Computed values

We ran r2SCAN on GaHfMgRh (space group F-43m, no. 216) and found that its N(E<sub>F</sub>) with SOC is 0.50 per eV per atom. When Hf<sub>6</sub>RuSn<sub>2</sub> (space group P-62m, no. 189) is calculated with r2SCAN, the N(E<sub>F</sub>) with SOC is 0.80 per eV per atom. When AuBa<sub>2</sub>Rh (space group Amm2, no. 38) is calculated with r2SCAN, the N(E<sub>F</sub>) with SOC is 0.21 per eV per atom. When Co<sub>3</sub>Ir (space group Cmmm, no. 65) is calculated with r2SCAN, the N(E<sub>F</sub>) with SOC is 0.84 per eV per atom and the E<sub>coh</sub> (SOC) is 5.03 eV/atom. We ran r2SCAN on Hf<sub>3</sub>Mn<sub>8</sub>Ta (space group P1, no. 1) and found that its N(E<sub>F</sub>) with SOC is 0.71 per eV per atom and its E<sub>coh</sub> (SOC) is 4.43 eV/atom. We ran r2SCAN on GaSb<sub>2</sub>Ti<sub>5</sub> (space group I4/mcm, no. 140) and found that its N(E<sub>F</sub>) with SOC is 0.66 per eV per atom. When GaPt<sub>5</sub>Zn<sub>4</sub> (space group P4/mmm, no. 123) is calculated with r2SCAN, the N(E<sub>F</sub>) with SOC is 0.22 per eV per atom. We ran r2SCAN on AuBa<sub>2</sub>BiPd<sub>6</sub> (space group R-3, no. 148) and found that its N(E<sub>F</sub>) with SOC is 0.27 per eV per atom.